Computed values

CoPtSi2 [Pmm2] by DFT (r2SCAN) → computed energy band gap 0.0 eV
ZnSe [P63/mmc] by DFT (LDA) (remark: doubtful) → average DOS within approximately ±0.2 eV of the Fermi level 0.116 states/eV per atom
TiVO4 [P-421m] by DFT-PBEsol → atomic volume 10 A^3/atom
mackinawite (FeS) [P4/nmm] by rVV10 (remark: without LO-TO splitting) → highest Γ-point phonon frequency 390 cm^-1